Pd4Ag2Cu3 (C2/m), neutral Ag vacancy, 36-atom cell, from the pure elements
functional: DFT-PBEsol
energy of formation: 1.53 eV